Simulation summary

Crystal & Symmetry & System & Method & Remark & Density of states within about 0.2 eV of the Fermi energy [states/eV per atom] \\
\hline
HfIr3 & - & (111) film, about 9 Å thick, with Zr for the outermost Hf & PBE & - & 1.097 \\
Ag (silver) & No. 166 & (0001) slab, 21.8 Å film & r2SCAN & - & 0.288 \\
TaGe2 & P6222 & (0001) surface, 9.0 Å film & PBEsol & - & 0.807 \\
W2GeSi3 & Amm2 & (010) surface, 9.2 Å film & PBEsol & doubtful & 0.510 \\